Simulation summary

## MgPdSn4 (space group I4/mcm)
r2SCAN results
formation energy from the elements: -0.13 eV atom⁻¹

## Er2B2O5Cl2 (space group Pbam)
r2SCAN results
formation energy from the elements: -3.10 eV atom⁻¹

## Ti2Co2Ga (space group Immm)
r2SCAN results
formation energy from the elements: -0.33 eV atom⁻¹

## Co2Ni8Ir (space group C2/m)
r2SCAN results
formation energy from the elements: 0.00 eV atom⁻¹

## CrNi2 (space group I4/mmm)
r2SCAN results
formation energy from the elements: 0.01 eV atom⁻¹

## C14H24CuN2O10S4 (space group P-1)
r2SCAN+rVV10 results
formation energy from the elements: -0.42 eV atom⁻¹

## Rb3ErNb2O8 (space group P-3m1)
r2SCAN results
formation energy from the elements: -2.85 eV atom⁻¹

## gadolinium orthogallate (GdGaO3) (space group R-3c)
r2SCAN results
formation energy from the elements: -2.90 eV atom⁻¹